Calculated properties

1. bcc Mo asymmetric Σ75 (3 -4 0)/(2 -11 10) GB, 52.2° misorientation, with interstitial O, site ranked 58 of 142 from the most stable by a learned potential, 0.67 solute atoms per nm²: PBEsol + Landauer transport (remark: the same calculation in r2SCAN missed its lab check on pure metals' clean boundaries; it moved off that site as it relaxed) additional specific resistance due to the solute 0.019 fΩ m², resistance-area product 0.925 fΩ m², electron reflection coefficient R (mean), (3 -4 0) side incidence 53.3 %, electron reflection coefficient R (mean), (2 -11 10) side incidence 52.6 %, Landauer G/A 0.5723 ×10¹⁵ S/m²
2. fcc Cu Σ3(112)[1-10] symmetric tilt GB with Ta solute, substituting for Cu, 1.6 solute atoms per nm²: PBEsol + Landauer transport (remark: the same calculation in r2SCAN missed its lab check on pure metals' clean boundaries; may not be converged) additional specific resistance due to the solute 0.418 fΩ m², resistance-area product 0.522 fΩ m², average probability of electron reflection 37.0 %, Landauer G/A 0.7098 ×10¹⁵ S/m²
3. Cl-doped (10-12)[1-210] symmetric tilt grain boundary in hcp Ru, substituting for Ru, 5.84 solute atoms per nm²: r2SCAN + Landauer transport (remark: this method missed its lab check on pure metals' clean boundaries; may not be converged) additional specific resistance due to the solute 0.352 fΩ m², resistance-area product 0.896 fΩ m², average probability of electron reflection 60.9 %, Landauer G/A 0.6799 ×10¹⁵ S/m²
4. Σ3 (112) symmetric tilt grain boundary about the [1-10] axis in CsCl-type NiAl, with W substituting for Al, 4.98 solute atoms per nm²: LAK + Landauer transport (remark: the same calculation in r2SCAN missed its lab check on pure metals' clean boundaries; the solute changed the boundary's structure; may not be converged) additional specific resistance due to the solute 1.08 fΩ m², resistance-area product 1.39 fΩ m², average probability of electron reflection 59.2 %, Landauer G/A 0.4260 ×10¹⁵ S/m²